Formula	Symmetry	Theory	E_form [eV/atom]
orthorhombic Fe2PdPtNi4	Pmm2	PET-OMat-S (machine-learned potential)	-0.1
Pt3Ni3Al2	Pmmm	PBE	-0.6